Calculated properties

Formula; Space group; System; Functional; Result
Zr3Pt2Ni; P21/m; -; GGA-PBEsol; E_form -0.9 eV atom⁻¹
Sr2GeO4; P21/c; -; r²SCAN; "computed maximum bandgap in the neighbourhood of the Fermi energy 4.426 eV; computed HOMO-LUMO gap 4.426 eV"
Ga3Ni4Mg; R-3m; Al dopant on a Ga site (AlGa) (8-fold site), 1 of 12 replaced; r2SCAN+SOC; density of electronic states g(E) within roughly 0.4 eV on either side of the Fermi level 0.471 states/eV per atom
Ti2Ni2Cu2InAl; P-4m2; neutral Ti vacancy (14-fold site), 32-atom cell; SG4; density of electronic states g(E) within roughly 0.4 eV on either side of the Fermi level 0.567 states/eV per atom
KTlI2; R-3m; Cd substituting for Tl, 1 in 7; GGA-PBEsol; "total spin moment per cell 1 Bohr magnetons; largest on-site spin moment 0.472 Bohr magnetons"
PtScMg; -; thin (001)-oriented layer, thickness ≈ 8 Å, indices referred to the ordered cell, Ti substituted for the outermost Sc; GGA-PBEsol; computed energy gap 0.0 eV
Y2Mg(110); P4/mmm; t_film = 5.2 Å; r²SCAN; γ_surf 1.0 J/m²
MgP2; Cmce; Te dopant on a P site (TeP) (4-fold site), 1 of 24 replaced; HSE; "computed maximum bandgap in the neighbourhood of the Fermi energy 0.961 eV; computed HOMO-LUMO gap 0.000 eV"